Computed values

r2SCAN on HSE06 geometries run on zinc-blende GaAs (F-43m), N on As's site next to a vacancy of Ga, charge -2, spin 1/2, about C1 symmetry, nucleus: As with 3 Ga at 2.43 to 2.47 Å, 3.52 Å from the atom with the most spin (remark: the isotropic part lacks core polarization; in a test radical the isotropic part was over 25% off the all-electron value) finished: A_iso(⁷⁵As) = 355 MHz, axial component T of the As-75 hyperfine tensor (A∥ = a_iso + 2T) = 71.5 MHz